First-principles data

| Compound | Space group | Method | Remark | net magnetic moment μ [Bohr magnetons per atom] |
|---|---|---|---|---|
| CoMgO2 | R3m | DFT (PBE) | not the ground state | 0.7 |